DFT results

hexagonal TbYH₂I₄ in P-6m2 was studied in DFT-HSE06 (remark: 4f levels left out), where its theoretical minimum direct band gap equals 3.93 eV, its theoretical fundamental gap including spin–orbit effects equals 3.47 eV and its theoretical minimum direct band gap with spin-orbit coupling equals 3.80 eV.

monoclinic KNa₂POS₃ in Cm was studied in DFT-HSE06, where its theoretical minimum direct band gap equals 4.39 eV and its theoretical fundamental gap including spin–orbit effects equals 4.26 eV.

hexagonal Sr(OH)Cl in P6₃mc was studied in DFT-HSE06, where its theoretical minimum direct band gap equals 6.59 eV and its theoretical fundamental gap including spin–orbit effects equals 6.57 eV.

Within DFT-HSE06, trigonal BaCaCdBr₆ in P-31c is found to have a theoretical minimum direct band gap of 4.87 eV, a theoretical fundamental gap including spin–orbit effects of 4.72 eV and a theoretical minimum direct band gap with spin-orbit coupling of 4.72 eV.

tetragonal Sr₂GaO₃Br in P4/nmm was studied in DFT-HSE06, where its theoretical minimum direct band gap equals 4.49 eV and its theoretical fundamental gap including spin–orbit effects equals 4.09 eV.

FrFe2Cl6 in C2 was studied in DFT-HSE06, where its theoretical minimum direct band gap equals 1.82 eV and its theoretical fundamental gap including spin–orbit effects equals 1.72 eV.

tetragonal K₂BiAlTe₄ in I-42m was studied in DFT-HSE06, where its theoretical minimum direct band gap equals 1.86 eV, its theoretical fundamental gap including spin–orbit effects equals 0.71 eV and its theoretical minimum direct band gap with spin-orbit coupling equals 1.45 eV.

Within DFT-HSE06, rhombohedral RbYPo₂ in R-3m is found to have a theoretical minimum direct band gap of 2.34 eV, a theoretical fundamental gap including spin–orbit effects of 0.85 eV and a theoretical minimum direct band gap with spin-orbit coupling of 1.46 eV.

BaCdSn2F8 in P2/m was studied in DFT-HSE06, where its theoretical minimum direct band gap equals 4.19 eV, its theoretical fundamental gap including spin–orbit effects equals 3.84 eV and its theoretical minimum direct band gap with spin-orbit coupling equals 4.16 eV.

triclinic YNb₂O₅N in P1 was studied in DFT-HSE06, where its theoretical minimum direct band gap equals 3.64 eV and its theoretical fundamental gap including spin–orbit effects equals 3.63 eV.

Within DFT-HSE06, orthorhombic InOCl in Pmmn is found to have a theoretical minimum direct band gap of 4.28 eV and a theoretical fundamental gap including spin–orbit effects of 4.01 eV.

Within DFT-HSE06, monoclinic C₁₃H₁₂O₃ in P2₁ is found to have a theoretical minimum direct band gap of 3.83 eV and a theoretical fundamental gap including spin–orbit effects of 3.76 eV.

Within DFT-HSE06, trigonal CaMg₂SbAs in P3m1 is found to have a theoretical minimum direct band gap of 1.72 eV, a theoretical fundamental gap including spin–orbit effects of 1.36 eV and a theoretical minimum direct band gap with spin-orbit coupling of 1.52 eV.

Within DFT-HSE06, cubic Ra₂MnZrO₆ in Fm-3m is found to have a theoretical minimum direct band gap of 3.18 eV and a theoretical fundamental gap including spin–orbit effects of 3.03 eV.

Within GW (G₀W₀@r2SCAN), orthorhombic LuSBr in Pmmn is found to have a theoretical minimum direct band gap of 4.62 eV, a renormalisation factor Z at the valence-band maximum of 0.79, a quasi-particle pole strength at the conduction band bottom of 0.81, a theoretical fundamental gap including spin–orbit effects of 4.54 eV and a theoretical minimum direct band gap with spin-orbit coupling of 4.54 eV.

monoclinic Ca₄Nb₂O₉ in P2₁/c was studied in DFT-HSE06, where its theoretical minimum direct band gap equals 4.65 eV and its theoretical fundamental gap including spin–orbit effects equals 4.60 eV.

Within r2SCAN+U, monoclinic SnW(PO₄)₂ in C2/m is found to have a theoretical minimum direct band gap of 2.03 eV and a theoretical fundamental gap including spin–orbit effects of 2.05 eV.

Within r2SCAN+rVV10, triclinic C₁₈H₁₀CrN₂O₆ in P-1 is found to have a theoretical minimum direct band gap of 1.78 eV.

MgGaMoO4 in Imma was studied in DFT-HSE06, where its theoretical minimum direct band gap equals 2.93 eV.

Within DFT-HSE06, monoclinic K₂Ni(CO₃)(PO₄) in P2₁/m is found to have a theoretical minimum direct band gap of 1.49 eV.

tetragonal Cs₂V₄O₉ in P4₂/m was studied in r2SCAN+U, where its theoretical minimum direct band gap equals 2.21 eV.

monoclinic AgHg(CO₃)₂ in C2/c was studied in DFT-HSE06, where its theoretical minimum direct band gap equals 1.35 eV and its theoretical fundamental gap including spin–orbit effects equals 1.31 eV.

Within DFT-HSE06, monoclinic K₃DyAs₂S₈ in C2/c (remark: 4f levels left out) is found to have a theoretical minimum direct band gap of 2.88 eV.

NaTh2P3 in Immm was studied in DFT-HSE06, where its theoretical minimum direct band gap equals 0.82 eV, its theoretical fundamental gap including spin–orbit effects equals 0.74 eV and its theoretical minimum direct band gap with spin-orbit coupling equals 0.84 eV.